First-principles data

Within scalar-relativistic CCSD(T), the isolated neutral Ge–Zr diatomic system (lowest-lying state found, central collision (b = 0), energy in the centre-of-mass frame) (remark: not checked against measurements; less sure, as one determinant describes the pair poorly) is found to have a distance of closest approach at 30 eV of 1.378 Å.
Ti/θ-TaN(0001) (single adatom, clean Ta-terminated surface) was studied in transition-state theory on rev-vdW-DF2 (remark: the same calculation in r2SCAN+rVV10 missed its lab check on barriers; the search for paths was incomplete), where its adatom hop rate per path along the easy diffusion direction at 25 °C equals 1.5e+09 s⁻¹, its adatom hop rate per path along the easy diffusion direction at 100 °C equals 6.5e+09 s⁻¹, its adatom hop rate per path along the easy diffusion direction at 250 °C equals 3.6e+10 s⁻¹ and its adatom hop rate per path along the easy diffusion direction at 400 °C equals 9.3e+10 s⁻¹.
the H interstitial at the Σ9 [1-10](114) symmetrical tilt boundary in bcc Mo (GB coverage of one H atom per 0.21 nm², uniaxial strain along the GB normal at 0 K with no lateral strain, 36-site bicrystal supercell, shortest dimension 4.5 Å, 14 Å between GBs, zero strain at the solute-free bicrystal length, positive in tension) was studied in DFT (PBEsol) (remark: not fully relaxed), where its σn at ε = 14.25% equals 19.1 GPa and its σn at ε = 15% equals 17.2 GPa.
yttrium–scandium co-doped tetragonal Hf0.5Zr0.5O2 (P42/nmc), on 3.12% and 3.12% of cation sites respectively, with 1.56% of O sites vacant as compensation (relaxed lattice parameters and positions (zero stress), one Hf15Zr15YScO63 SQS, no configurational averaging) was studied in DFT (LDA) (remark: the same calculation in r2SCAN+rVV10 missed its lab check), where its relative energy with respect to the ferroelectric Pca2_1 phase equals 9.0 meV per formula unit.